Computed values

| crystal | symmetry | method | bulk modulus [GPa] |
|---|---|---|---|
| CaMn2O4 | Pbcm | r2SCAN | 125 |
| Pt4Si | P4/nmm | r2SCAN+rVV10 | 252 |
| Ba2ZnIn3 | Cm | r2SCAN+rVV10 | 35 |
| MgBe2N2 | P-3m1 | r2SCAN+rVV10 | 200 |
| Li4Co3Sn3Sb2O16 | Cm | r2SCAN+U+rVV10 | 133 |
| Cu2CdGeTe3Se | Cm | r2SCAN+rVV10 | 57 |
| MgBeTe2 | I-42d | r2SCAN | 47 |
| YZnSn | P6_3/mmc | r2SCAN+rVV10 | 73 |
| Cd2ZnS3 | Cc | r2SCAN+rVV10 | 68 |
| K4Hf5O12 | P-3m1 | r2SCAN | 147 |
| LuBi3O6 | R-3 | r2SCAN | 60 |
| HfCuSn | P6_3mc | r2SCAN | 115 |
| HfZr2Ge2 | P4/mbm | r2SCAN | 134 |
| LaPdTl | P-62m | r2SCAN | 79 |
| La4SbTe2 | I-42d | r2SCAN+rVV10 | 62 |
| Li3PrS3 | R-3 | r2SCAN | 45 |